Computed values

[DFT-PBEsol] TaNiB (Cmcm, No. 63), (001) surface, thickness t = 9.1 Å: work function φ = 4.5 eV
[vdW-DF3-opt1] HfPd2Cu (I4/mmm, No. 139), (100) surface, thickness t = 9.8 Å: work function φ = 4.5 eV
[DFT-r2SCAN] Ag3Cu2Al2 (R3m, No. 160), (11-20) surface, thickness t = 4.2 Å: work function φ = 4.5 eV
[DFT-r2SCAN] Y3Ir (Pnma, No. 62), (100) surface, thickness t = 3.6 Å: work function φ = 2.9 eV
[TASK] Ca2Al3 (Fdd2, No. 43), (100) surface, thickness t = 12.7 Å: work function φ = 2.8 eV
[BEEF-vdW] Zr2Nb2Pd (I4/mmm), (101) surface, 9.8 Å film: work function φ = 3.5 eV
[DFT-PBEsol] IrRh3, (111) film, t ≈ 11 Å, outermost Ir atoms replaced with Co: work function φ = 5.2 eV
[DFT-HSE06] Cu3In2 (P-3m1, No. 164), (0001) surface, thickness t = 5.4 Å: work function φ = 4.1 eV
[DFT-HSE06] CuAl2-type Ta2Ni (I4/mcm, No. 140), (100) surface, thickness t = 9.2 Å: work function φ = 3.6 eV
[mBEEF] PdAuIn2, (110) film, t ≈ 12 Å, outermost In atoms replaced with Sb: work function φ = 4.4 eV
[DFT-PBEsol] Nb5VW4 (P4/mmm, No. 123), (101) surface, thickness t = 6.3 Å: work function φ = 3.9 eV
[vdW-DF-C09] Cu2P (P4/nmm, No. 129), (100) surface, thickness t = 10.9 Å: work function φ = 5.1 eV
[DFT-HSE06] ordered WSe0.5Te1.5, Sb(Te) center (site 1 of 3) in a sheet, 1 out of 18 (remark: doubtful): work function φ = 4.7 eV
[DFT-HSE06] CaNiAl, (010) film, approximately 8 Å thick, indexed in the ordered unit cell, with Pd on the outermost Ni sites: work function φ = 3.0 eV
[BEEF-vdW] Zr8Au (I4/mmm, No. 139), (100) surface, thickness t = 19.1 Å: work function φ = 3.6 eV
[HISS] Fe2Pt2Pd5 (C2/m, No. 12), (010) surface, thickness t = 5.7 Å (remark: doubtful: the cells may be in different spin or electronic states, so their differences needn't come from the stated change): work function φ = 4.9 eV
[DFT (LDA)] MgPtCuIn (F-43m, No. 216), (110) surface, thickness t = 11.2 Å: work function φ = 4.4 eV
[DFT-r2SCAN] HfZrCuSi4 (Cmcm, No. 63), (001) surface, thickness t = 3.7 Å: work function φ = 4.4 eV
[DFT (LDA)] MoNi4 (I4/m, No. 87), (100) surface, thickness t = 11.3 Å: work function φ = 5.1 eV
[DFT-PBEsol] FeNi4, (100) film, thickness ≈ 7 Å, indexed as {211} in the underlying cubic cell, Pt substituted for the outermost Ni: work function φ = 5.4 eV
[DFT-PBEsol] Pd2P (Cmc21), (010) surface, 8.3 Å film: work function φ = 5.1 eV
[HISS] CaY2As2 (P4/mbm, No. 127), (100) surface, thickness t = 11.6 Å: work function φ = 3.6 eV
[TM] SiTe2, Sb(Si) center in a sheet, 1 out of 8 (remark: doubtful): work function φ = 4.8 eV
[HISS] SrPdAl3, (100) film, about 13 Å thick, with Sn for the outermost Al: work function φ = 4.0 eV